First-principles data

Compound; Symmetry; System; Functional; Remark; Surface energy [J/m^2]; experimental value
ordered NaCl₀.₆I₀.₄; C2/m; (100) face, film 6.1 angstroms in thickness; DFT (PBE); -; 0.33; -
hcp Lu; -; (0001) face, film 21.9 angstroms in thickness; WC; doubtful: it includes the strain energy of another functional's geometry; 1.28; -
L12 TiPt₃; -; (111) face, film 6.8 angstroms in thickness; DFT (PBEsol); -; 2.12; -
PdNiSi₄; R3̄m; (112̄0) face, film 3.9 angstroms in thickness; SevenNet-0 (machine-learned potential); -; 0.77; -
ordered Zr₀.₅Ti₀.₅Si; P2₁/m; (010) face, film 5.5 angstroms in thickness; DFT-LDA; doubtful: it includes the strain energy of another functional's geometry; 2.18; -
Fe₂O₃; R3̄c; (0001) face, film 8.8 angstroms in thickness; MACE-MPA-0 (machine-learned potential); -; 0.92; Fe2O3 (haematite, R-3c): mean surface energy 1.357 J/m² (surface free energy in vacuo)
Fe₂Ni; P3̄m1; (101̄1) face, film 7.9 angstroms in thickness; MACE-MPA-0 (machine-learned potential); -; 2.42; -
GaAlO₃; R3̄; (112̄0) face, film 7.4 angstroms in thickness; PET-OMat-S+D3(BJ) (machine-learned potential); -; 1.93; -
PtNiGeSi; Pmn2₁; (100) face, film 10.7 angstroms in thickness; WC; doubtful: it includes the strain energy of another functional's geometry; 1.81; -
alpha-ZrSi; Pnma; (100) face, film 3.5 angstroms in thickness; DFT (PBEsol); -; 2.55; -
wurtzite ZnO; -; (101̄0) face, film 8.5 angstroms in thickness; SevenNet-l3i5 (machine-learned potential); -; 0.84; -
TaNbAsP; Imm2; (010) face, film 8.5 angstroms in thickness; PET-MAD-S 1.6 (machine-learned potential); -; 2.63; -
FeAl; Pm-3m; (110) surface, 4.0 Å film; DFT (PBE); doubtful: it includes the strain energy of another functional's geometry; 1.73; -
RbNaHI; P4mm; (110) face, film 12.3 angstroms in thickness; AM05; -; 0.09; -
CoCuAl; F4̄3m; (110) face, film 5.8 angstroms in thickness; DFT-LDA; doubtful: it includes the strain energy of another functional's geometry; 1.71; -
rock-salt PbSe; Fm-3m; (110) surface, 8.6 Å film; RPBE; doubtful: it includes the strain energy of another functional's geometry; 0.15; -
MoSi; P2₁3; (001) face, film 9.7 angstroms in thickness; SevenNet-0 (machine-learned potential); -; 1.68; -
IrCo₆; R3̄; (101̄1) face, film 4.2 angstroms in thickness; PET-OMat-S (machine-learned potential); -; 2.56; -
NbAs; I41md; (100) surface, 6.9 Å film; PET-OMat-S (machine-learned potential); -; 2.13; -
VMoN₂; P3̄m1; (101̄0) face, film 7.3 angstroms in thickness; DFT-LDA; -; 2.80; -
MgPbS2; Pmmn; (010) surface, 14.2 Å film; DFT (PBE); doubtful: it includes the strain energy of another functional's geometry; 0.21; -
HfZrSe4; P21/m; (010) surface, 4.0 Å film; r2SCAN meta-GGA; -; 0.31; -
wurtzite InSb; -; (112̄0) face, film 7.0 angstroms in thickness; r2SCAN meta-GGA; -; 0.41; -
Zn₅S₂Se₂Te; Imm2; (010) face, film 4.0 angstroms in thickness; DFT (PBEsol); -; 0.34; -